compound, space group, system, method, result
AgCu5Sn2, Pmm2, -1.6% biaxial strain in the (001) plane, DFT-PBEsol, density of states within about 0.2 eV of the Fermi energy 0.273 states/eV per atom; ⟨σ∥⟩ (tension positive) -1.701 GPa
ordered Ge0.4Si0.6, R-3m, -, optB88-vdW, harmonic average of the effective mass of holes over crystal directions 0.146 m_0
Ga5InAs6, P3m1, -, DFT-HSE06, computed VBM–CBM gap 0.89 eV
ZrSSe, P3m1, -, optB88-vdW, elastic tensor component C13 10.97 GPa; elastic tensor component C33 40.12 GPa; elastic tensor component C44 10.41 GPa; VRH Poisson's ratio 0.236